[HSE06 ΔSCF on r²SCAN+rVV10 geometries] hydroxylated monoclinic HfO2(-111), with 2.3 terminal OH and 2.3 bridging OH per nm², Hf atom (in C12H14Hf; bonded to 10 C, and to 2 O of the surface) of the adsorbed product of the step O-H* + O-Hf(MeCp)2(OMe)* → (O)2Hf(MeCp)2* + MeOH (earlier: Hf(MeCp)2Me(OMe) binds at O-H and loses Me as CH4), coverage 0.76 per nm² (remark: not checked against measurements; the product may have lower forms; less sure for a transition metal in a compound): core-level Hf 4f7/2 binding-energy shift (relative to Hf bonded to O and 11 C in gaseous Hf(MeCp)2Me(OMe)) = 0.52 eV